Simulation summary

We ran HISS on interstitial H near the interface of Al2O3 on Ge(001) (2.2 Å into the amorphous Al2O3 from interface 2, the lower (001) face of Ge against Al2O3, bonded to 1 O at charge +1, bonded to 1 O at charge -1) (remark: one site in one model; one charge is only metastable; the H stays a proton, with its electrons on the stack's own atoms; the same calculation in HSE06 missed its lab check) and found that its ε(+1/0) − E_VBM, Ge is 1.21 eV.

When a near-interface Ge dangling-bond defect in GeO2/Ge(001) (three Ge neighbors) after substitution of N for the undercoordinated atom (distance from interface 2 into the Ge: 1.5 Å) is calculated with HSE06 (remark: one site in one model; one charge is only metastable; this method missed its lab check), the ε(0/-1) − E_VBM, Ge is 0.75 eV and the ε(-1/-2) − E_VBM, Ge is 0.87 eV.

When a near-interface V_Si under pseudomorphic Ge on the (001) face of Si (Δz = 0.7 Å into Si from interface 1, bonded to 2 Ge, 2 Si) is calculated with HISS (remark: one site in one model; one charge is only metastable; a nearby site is lower; a lower state of another sort isn't counted; the same calculation in HSE06 missed its lab check), the ε(0/-1) − E_VBM, Ge is -0.05 eV.

When interstitial H near the Ge(001)/HfO2 interface (3.8 Å into the amorphous HfO2 from interface 1, the upper (001) face of Ge against HfO2, bonded to 1 O at charge +1, bonded to 3 Hf at charge -1) is calculated with r2SCAN (remark: one site in one model; one charge is only metastable; includes a wider rearrangement of the stack; its rebonding leaves an atom further out short of a bond; the same calculation in HSE06 missed its lab check), the ε(0/-1) − E_VBM, Ge is -0.04 eV.

When V_O near the SiO2/Ge(001) interface (2.8 Å from interface 2 in a-SiO2, coordinated by 2 Si) is calculated with r2SCAN (remark: one site in one model; one charge is only metastable; not converged with the cell's size; the same calculation in HSE06 missed its lab check), the ε(+2/+1) − E_VBM, Ge is -0.55 eV and the ε(+2/0) − E_VBM, Ge is -1.24 eV.